1. amorphous Ga-Zn oxide (Ga:Zn = 1:5), Zn atom (bonded to 5 O; to 4 O without the defect; 3.83 Å from the defect) at an O vacancy holding one H (charge -1; as H on metal; the missing O was bonded to 4 Zn; nearest metals Zn at 1.8 Å, Zn at 1.8 Å, Zn at 2.2 Å, Zn at 2.7 Å and Zn at 3.3 Å): HSE06 on r²SCAN geometries (remark: such values missed their lab check; a learned potential made the glass; metals trap two of the electrons, and in HSE06 such forms are almost never as stable as charge +1) C_Q(⁶⁷Zn) 21.8 MHz
2. (2×1)-reconstructed Ge(100) surface with each dimer atom capped by a single H, etch step (*Ge)GeF3 + HF(g) → *GeH + GeF4(g) (HF breaking the last Ge-Ge back bond; once the site has reacted with 2 HF), in-plane cell area of 1.28 nm²: RPBE//r²SCAN+rVV10 (remark: not checked against measurements; may include the relief of strain in an etched pit) energy of the separated products relative to the separated reactants -0.04 eV, energy change on forming the adsorbed products from the separated reactants 0.93 eV, E_des of the gaseous product -0.97 eV
3. a free-standing (111) film of 2 cation layers cut from polar orthorhombic (Pca21) Hf0.5Zr0.5O2, polar axis c, Hf and Zr in alternate planes, with 1 × (F⁻ added on the positive face and O replaced by F on the negative face) per 45 Å² cell: r²SCAN+rVV10 (remark: not checked against measurements) cation interlayer distance d_1,2, counted from the positive polar face 2.945 Å
4. InGaZnO₄ in a low-density amorphous state at 5.53 g/cm³, O atom (bonded to 2 Ga and 1 Zn; 1.80 Å from the defect) at interstitial H (charge -1; as a hydroxyl; nearest metals Zn at 2.5 Å, Zn at 2.5 Å, In at 2.6 Å, Ga at 2.7 Å and Ga at 2.9 Å): HSE06 on r²SCAN geometries (remark: such values missed their lab check; a learned potential made the glass; metals trap two of the electrons, and in HSE06 such forms are almost never as stable as charge +1) ¹⁷O NMR quadrupolar coupling parameter C_Q 3.92 MHz
5. gas-phase reaction cyclo[C(CH2CH3)CH2CH2CH2CH] → cyclo[C(CH2CH3)CHCH2CHCH] + H2: rev-vdW-DF2//PBE0-D3(BJ) (remark: the same calculation in ωB97M-V missed its lab check on main-group barriers) Eyring activation enthalpy at 298 K (single step) 208.5 kJ/mol
6. fluorine interstitial (F_i) in a-In-Ga-Zn-O with In:Ga:Zn = 1:2:1, q = -1, Ga–F–Ga bridging fluoride, bond lengths 1.97 and 2.02 Å: r2SCAN meta-GGA (remark: a learned potential made the glass) harmonic wavenumber of the highest localised defect vibration (host immobilised) 387 cm⁻¹, QTAIM charge of that F atom -0.78 e
7. dissociation of adsorbed COOH into adsorbed CO and OH on the Al-terminated Al₃Ta(110) surface: RPBE//rev-vdW-DF2 (remark: not checked against measurements) ΔE of reaction with adsorbates at infinite separation -0.71 eV
8. OH-terminated m-ZrO₂(-111) (4.5 bridging OH nm⁻²), surface Zr atom (bonded to 7 O; 1.2 Å below the surface's top heavy atom; one of 3 alike): r²SCAN+rVV10 Zr-O bond length (min) 2.07 Å, length of the longest zirconium–oxygen bond 2.36 Å
9. Fe_Al at the 180° (11-20) domain wall in wurtzite AlN, armchair-oriented inversion boundary, net defect charge 0 e, 107 Å² of interface per defect: r²SCAN+rVV10 (remark: not checked against measurements) defect–domain-wall binding energy (positive = attractive) 0.006 eV, magnitude of the defect energy difference between the two domains 0.000 eV
10. alpha-quartz SiO2 (P3221), P on O's site, net spin 1 μB at charge 0 and 0 μB at charge -1: HISS (remark: such values missed their lab check) vertical emission energy for recombination of a conduction band electron with the defect in charge state 0 2.23 eV, vertical optical ionization energy, electron to the conduction band, initial charge state -1 4.28 eV, vertical emission energy for recombination of a valence band hole with the defect in charge state -1 4.69 eV, vertical optical transition energy for hole ionization at q = 0 6.75 eV
11. (Ca, Hf)-codoped w-GaN with Ca on 16.7% and Hf on 16.7% of cation sites, (0001) film, εxx = εyy = 0%, single SQS cell (Ga₃₂Ca₈Hf₈N₄₈): r²SCAN+rVV10 (remark: not checked against measurements) cell parameter a 3.348 Å, c lattice parameter 5.286 Å
12. SiH₂Cl₂ on p(2×1)-O/Mo(110), 0.5 ML O in threefold hollows, 0.89 intact molecules per nm²: r²SCAN+rVV10 (remark: at best metastable, as a reacted form is lower in r2SCAN+rVV10) energy cost of deforming the surface to its adsorbed geometry 0.01 eV, ΔE_def of the adsorbate 0.01 eV, interaction energy of adsorbate and substrate frozen in their adsorbed geometries -0.59 eV, nonlocal vdW term of the adsorption energy -0.38 eV, ΔZPVE upon adsorption 0.01 eV, maximum harmonic frequency of the adsorbate 2310 cm⁻¹
13. bare CoSi2(111), ending in a Si-Co-Si trilayer, C atom (bonded to H, C and S, and to Si of the surface; one of 2 alike) of intact adsorbed thiophene, coverage 0.91 per nm²: r²SCAN+rVV10 C–H bond length 1.09 Å, d_C-C 1.48 Å, C–S bond length 1.84 Å, distance from adsorbate C to the bonded surface Si atom 1.97 Å, perpendicular height above the outermost heavy atom of the adsorbate-free substrate 1.9 Å
14. Ge-substituted Pca2₁ Hf₀.₅Zr₀.₅O₂, 6.25% of cation sites, (111) thin film, in-plane biaxial strain +1%, one Hf₁₅Zr₁₅Ge₂O₆₄ quasirandom supercell, homogeneous ferroelectric switching along the polar/spacer layer-exchange path: r²SCAN+rVV10 mean displacement of the anion sublattice relative to the cation sublattice 0.454 Å, path-averaged effective charge of an anion -1.92 e
15. cubic InAs (F-43m), Se replacing As at the coherent twin interface with (111) twin plane, rotational twin, charge state +1: HSE06 on r²SCAN geometries (remark: not checked against measurements) dopant segregation energy at the site closest to the fault plane, taken from the side of the polar fault with the lower dopant energy, negative values meaning segregation is favored -0.013 eV
16. an extra Rb atom in hydrogenated amorphous silicon carbonitride (SiCN:H) with 39% H, charge +1, Fermi level at mid-gap, mean over cells' lowest sites: HSE06 on r²SCAN geometries (remark: not checked against measurements; the glass is a bond-switching model; the glass settled further in some cells) E_sol (ref. free Rb atom) -1.40 eV
17. an O vacancy near the interface of amorphous HfO2 on amorphous SiO2, 5.5 Å into the amorphous HfO2 from interface 1, at a site bonded to 3 Hf: HSE06 hybrid DFT (remark: one site in one model; a lower structure may be missing; this method missed its lab check) defect level (+2/+1) above EV of a-HfO₂ 3.72 eV, (+2/+1) charge transition level below the CBM of amorphous HfO₂ 1.84 eV, defect level (+2/+1) above EV of a-SiO₂ 4.46 eV, (+2/+1) charge transition level below the CBM of amorphous SiO₂ 3.01 eV
18. the gas-phase dissociative electron attachment e⁻ + GaMe2(OEt) → GaMe(OEt)⁻ + CH3: B2GP-PLYP-D3(BJ)//ωB97X-D3(BJ) (remark: not checked against measurements) thermochemical reaction threshold ΔE(0 K) 1.73 eV
19. reaction Co(Me-amd)* → Co* + Me-amd* on Co/Si-terminated CoSi(100), Me-amd: N,N'-dimethylacetamidinate: rev-vdW-DF2 breaking Co-N bond distance at the TS 2.52 Å, imaginary frequency of the transition state (magnitude, rigid slab) 54 cm⁻¹, net adsorbate charge at the transition state from Bader analysis -0.71 e, E_ZPE(TS) − E_ZPE(IS) -0.02 eV
20. β-Ga₂O₃ (C2/m), Zn dopant on a Ga site, charge 0, spin 1/2, on the Ga site with 4 O at a mean 1.84 Å, about Cs symmetry, nucleus: Ga with 6 O at 1.94 to 2.09 Å, 3.71 Å from the atom with the most spin: r²SCAN on HSE06 geometries (remark: the isotropic part lacks core polarization; in a test radical the isotropic part was over 25% off the all-electron value) isotropic hf interaction constant a of ⁶⁹Ga -6.64 MHz, Ga-69 dipolar hyperfine constant A_dip (A∥ = A_iso + 2A_dip) 0.30 MHz
21. otherwise adsorbate-free GaN(10-10) surface, reaction Cl* + H* → HCl(g) (recombinative desorption) at two bonded surface atoms (Ga-Cl and N-H), surface supercell of 1.32 nm²: r²SCAN+rVV10 (remark: not checked against measurements) reaction energy including product desorption 3.18 eV
22. gas-phase silylation reaction Sn(CH₃)₄ + SiH₄ → Sn(SiH₃)(CH₃)₃ + CH₄: ωB97X-D3(BJ) molar activation entropy from infinitely separated reactants along the singlet reaction path at 1 bar and 298 K -119.0 J/(mol K), zero-point energy correction to the activation enthalpy from separated reactants (singlet pathway) -4.6 kJ/mol
23. gas-phase dissociation BMe2(OH)⁺ → BMe2 + OH⁺: ωB97M-V//ωB97X-D3(BJ) (remark: not checked against measurements) energy of dissociation at 0 K 9.51 eV
24. first intermediate in the aqueous cleavage of the Si-Si bond of SiH2(OH)-SiH2BH3⁻ (a cluster model of boron-doped silicon) by OH⁻, 3 further explicit waters, etchant at 1 mol/L, associative path; at this point: adduct: B3LYP-D4/C-PCM (remark: continuum solvation is poor at so high a charge) length of the Si–Si bond to the leaving group 2.364 Å
25. vapor-phase elimination of atomic I from MoO₂ClI to give MoO₂Cl: ωB97M-V//ωB97X-D3(BJ) (remark: not checked against measurements) bond cleavage energy at 0 K 2.64 eV
26. O vacancy with added Cl near the amorphous SiO₂/amorphous InGaZnO₄ interface, d_int = 1.2 Å (in a-InGaZnO₄, from interface #2): HSE06 hybrid DFT (remark: one site in one model; includes a wider rearrangement of the stack; a lower structure may be missing; not checked against measurements) energy required to remove the Cl atom to a free atom, with the Fermi level at the VBM of amorphous InGaZnO₄ 1.46 eV, dissociation energy for release of a free Cl atom, EF at midgap of a-InGaZnO₄ 2.77 eV
27. interstitial nitrogen at the Σ3 (111)[1-10] symmetric tilt GB in RuAl (CsCl structure type), solute coverage of one atom per 0.62 nm²: DFT (PBEsol) (remark: not checked against measurements; the fracture surfaces are metastable) Rice-Wang change in work of separation per solute atom, solute at its most stable site on either fracture surface (negative if embrittling) -2.13 eV
28. otherwise clean GaAs(111)A-2×2, reaction C2H5* → H* + C2H4(g) (β-hydride elimination; the group's β H atom goes to a surface Ga atom that is two bonds from its site) at two bonded surface atoms (Ga-C2H5 and bare As), surface supercell of 1.66 nm²: r²SCAN+rVV10 R(H-Ga) in the transition-state geometry, new bond 1.66 Å, transition-state interatomic distance of the C–H bond broken in the reaction 1.77 Å, TS bond length of the shorter of the two Ga–C bonds that are cleaved 2.35 Å, R(Ga-C) in the transition-state geometry, longer of the two bonds broken 3.30 Å, lower bound on the imaginary vibrational wavenumber of the transition state 629 cm⁻¹
29. monoclinic HfO2 (P21/c), S on O's site, threefold O site, neutral, S relaxed off the site, 1e20 defects/cm³, averaged over directions: r²SCAN + T-matrix and Boltzmann transport (remark: this method missed its lab check; the host's anharmonic force constants fit less well than usual) lattice thermal conductivity at room temperature with defect scattering from the mass difference only 12.9 W/mK, LTC at room temperature with the defect modelled solely by changes in interatomic force constants 11.1 W/mK
30. a 4-atom W cluster on bare α-MoO3(010), lowest flat-lying form: r²SCAN+rVV10 (remark: the flat form isn't level) minimum intra-cluster W-W bond length 2.39 Å, d_min to surface O 1.80 Å, sum of the Bader charges of the cluster atoms 5.90 e, net Hirshfeld spin moment of the cluster 1.0 μB, E_adh, frozen free-cluster reference (positive = bound) 18.94 eV
31. InGaZnO4 (R3m) with Mg on 11.1% of the Zn sites (1.4×10²¹ cm⁻³), crystal with Ga and Zn in separate layers, periodic array of neutral dopants, at the undoped r2SCAN lattice, no spin-orbit coupling: HSE06 on r²SCAN geometries (remark: not checked against measurements) host-band free-carrier density normalised to the dopant density 0.00, calculated undoped band-gap energy Eg0 2.995 eV, energy separation of filled and empty bands in the doped crystal at the calculated k-points 3.085 eV
32. NH₂/NH-terminated β-Si₃N₄(0001) (6.0 NH₂ nm⁻², 6.0 NH nm⁻²), reaction N-H* + WCl5 → N-WCl4* + HCl (first ligand exchange), surface supercell of 1.50 nm²: transition-state theory on HSE06-D3(BJ)//r²SCAN+rVV10 with a ωB97M-V cluster correction (remark: r2SCAN+rVV10 missed its lab check on barriers; a lower path may exist) log10 k (s⁻¹) for barrier crossing starting from an intermediate, 100 °C 5.0, log10 k (s⁻¹) for barrier crossing starting from an intermediate, 200 °C 6.6, log10 k (s⁻¹) for barrier crossing starting from an intermediate, 300 °C 7.6, log10 k (s⁻¹) for barrier crossing starting from an intermediate, 400 °C 8.3